MgZnO2:Ce (space group Pmc2₁) with Ce substituting 12.5% of Mg, [Ce_Mg] = 2.6×10²¹ cm⁻³, ordered-alloy model without spin-orbit coupling, periodic arrangement of neutral dopant atoms, undoped bulk r2SCAN cell dimensions / TASK on r2SCAN geometries (remark: the same calculation in HSE06 missed its lab check) / optical (conductivity) effective mass of electrons in the a direction (undoped host, RBA, same carrier density) 0.585 m_e / optical mass for E ∥ b in the rigid-band model of the undoped crystal at matched electron density 0.621 m_e / rigid-band optical mass m*_opt along c of the undoped crystal at matched electron density 0.593 m_e
the transition state of the gas-phase protolysis Rh(EtCp)(CO)2 + HBr → RhBr(CO)2 + EtCpH, singlet path; EtCpH: 1-ethylcyclopentadiene / ωB97X-D3(BJ) / bond-forming H···C distance 1.32 Å / Mayer bond order of the forming H-C bond 0.49
TaCl5 on hydroxylated wurtzite ZnO(0001) (5.6 bridging OH/nm²), coverage 0.92 × 10¹⁴ cm⁻², molecular state / r2SCAN+rVV10 (remark: the slab has an unscreened polarization field; at best metastable, as a reacted form is lower in r2SCAN+rVV10; a bond of the surface opens) / Bader net charge on the adsorbed molecule or its fragments -0.38 e / E_vac(after adsorption) − E_vac(before adsorption) 2.32 eV
α-gallia, Ni(Ga), q = -1, S = 2/2, without phonon–carrier scattering, n_def = 1×10²⁰ cm⁻³ / HSE06 (partly with r2SCAN force constants) + T-matrix and Boltzmann transport (remark: the same calculation in r2SCAN missed its lab check on dopants that give free carriers; the defect's scattering is probably a little low; leaves out scattering by the defect's spin or reorientation) / mean phonon scattering rate at 1.5 THz due solely to defect-induced IFC changes 0.083 ns⁻¹ / mean phonon scattering rate at 2 THz due solely to defect-induced IFC changes 0.33 ns⁻¹ / mean phonon scattering rate at 3 THz due solely to defect-induced IFC changes 2.7 ns⁻¹ / mean phonon scattering rate at 4 THz due solely to defect-induced IFC changes 15 ns⁻¹ / mean phonon scattering rate at 6 THz due solely to defect-induced IFC changes 12 ns⁻¹ / mean phonon scattering rate at 8 THz due solely to defect-induced IFC changes 24 ns⁻¹